Calculated properties

| formula | symmetry | functional | electron effective mass [m_e] |
|---|---|---|---|
| CsEuI2Cl | P4/mbm, #127 | r2SCAN+rVV10 | 0.56 |
| CsV2O4(IO3)3 | Ima2, #46 | r2SCAN | 7.30 |
| GeSiO4 | P3121 | r2SCAN | 0.50 |
| Mn2O(PO4) | Pnma | r2SCAN+U | 3.00 |
| Li3Er2YSe6 | C2/m, #12 | r2SCAN | 0.45 |
| Rb3PrTm2Te6 | C2/m, #12 | r2SCAN+rVV10 | 0.50 |
| KAc(SO4)2 | P-1, #2 | r2SCAN | 0.52 |
| KLiBeS2 | I-4m2 | r2SCAN | 0.46 |